Computed values

Crystal, System, Theory, Remark, Shortest N-Al bond length between adsorbate and surface [angstrom], "Closest H···F hydrogen-bonding contact, adsorbate N-H as donor [angstrom]", Largest Δr(C–N) upon adsorption [angstrom], Largest Δr(N–H) upon adsorption [angstrom], Largest Δr(C–H) upon adsorption [angstrom]
"HNMe2 adsorbed on AlN(0001), with three F for every four top Al atoms", "coverage 1.00 per nm², intact", r2SCAN+rVV10, the slab has an unscreened polarization field; a bond of the surface opens, 2.00, 2.01, 0.050, 0.015, -0.013